First-principles data

Crystal & Space group & Method & Photon energy hν at the 1 per micron onset of direct absorption [eV] & Computed excess of the optical onset over the energy gap [eV] & Photon energy hν at the 10 per micron onset of direct absorption [eV] & Coefficient of direct absorption for 589 nm light [per μm] & Photovoltaic efficiency limit of a 0.5 μm film from direct optical transitions [%] \\
\hline
Cs$_2$Cu$_3$SnF$_{12}$ & P2$_1$/c, No. 14 & r2SCAN shifted to the HSE06 gap & 5.07 & 0.17 & 5.80 & 0.00 & 0.0 \\
Cs3KAs2O5 & Cm & r2SCAN shifted to the HSE06 gap & 3.82 & 0.05 & 4.10 & 0.00 & 0.2 \\
Ag$_3$Hf$_2$F$_{14}$ & P$\bar{1}$, No. 2 & r2SCAN shifted to the HSE06 gap & 2.95 & 0.06 & 3.05 & 0.00 & 5.1 \\
LaZr3F15 & R3m & r2SCAN shifted to the HSE06 gap & 8.34 & 0.05 & 8.52 & 0.00 & 0.0 \\
FeAs$_3$O$_9$ & Cc, No. 9 & r2SCAN+U shifted to the HSE06 gap & 4.30 & 0.11 & 4.76 & 0.00 & 0.0 \\
C$_{15}$H$_{21}$NO$_3$ & P2$_1$, No. 4 & r2SCAN+rVV10 shifted to the HSE06 gap & 4.24 & 0.00 & 4.28 & 0.00 & 0.0 \\
C$_{13}$H$_{11}$NOS & P2$_1$, No. 4 & r2SCAN+rVV10 shifted to the HSE06 gap & 4.48 & 0.05 & 4.71 & 0.00 & 0.0 \\
C$_{15}$H$_{10}$F$_6$S$_2$ & P$\bar{1}$, No. 2 & r2SCAN+rVV10 shifted to the HSE06 gap & 3.67 & 0.00 & 3.67 & 0.00 & 0.6 \\